Q: What does r²SCAN give for the (111) surface plane of vacancy-ordered double perovskite cesium hexachlorostannate(IV) (11.9 Å thin film)?
A: The CBM depth below vacuum is 3.7 eV.

Task: estimate the PBE+D3(BJ) result for the (001) surface plane of LiSbS2 in C2/c, #15 (8.2 Å thin film).
Answer: CBM depth below vacuum 3.9 eV

Task: estimate the HSE06@PBE result for a (001) thin film of hafnium dioxide (roughly 8 Å in thickness, outermost Hf sites occupied by W).
Answer: CBM depth below vacuum 3.0 eV

Q: What does GGA-PBE give for the (010) surface of Al6P2As3Sb in Cm (12.1 Å film)?
A: The CBM depth below vacuum is 3.9 eV.

Q: What does GGA-PBEsol give for the (110) surface plane of zinc blende mercuric selenide (8.7 Å thin film)?
A: The CBM depth below vacuum is 4.8 eV.

Q: What does HSE06@PBE give for the (10-10) surface plane of LiBaBi in P-62m, #189 (21.8 Å thin film)?
A: The CBM depth below vacuum is 2.0 eV.

Q: What does PBE+D3(BJ) give for a (010) film of Ga2AlNP2 (about 7 Å thick (on the ordered crystal's own axes), with Sb for the outermost P)?
A: The CBM depth below vacuum is 3.6 eV.

Task: estimate the GGA-PBE result for the (100) surface plane of ordered Hf0.5Ti0.5O2 in C2/m, #12 (15.4 Å thin film).
Answer: CBM depth below vacuum 3.8 eV

Q: What does vdW-DF2 give for the (0001) surface plane of A-type lanthanum(III) oxide (12.4 Å thin film)?
A: The CBM depth below vacuum is 2.0 eV.
In experiments on La2O3 (P-3m1), the electron affinity is 1.9 eV.

Task: estimate the GGA-PBEsol result for the (10-10) surface plane of In5AlN6 in P31m, #157 (5.2 Å thin film).
Answer: CBM depth below vacuum 4.7 eV

Task: estimate the r2SCAN+D3(BJ) result for the (010) surface plane of strontium dichloride in Pnnm, #58 (16.6 Å thin film).
Answer: CBM depth below vacuum 2.1 eV

Q: What does GGA-PBE give for a (0001) thin film of germanium(IV) nitride (roughly 8 Å in thickness, outermost N sites occupied by As)?
A: The CBM depth below vacuum is 4.6 eV.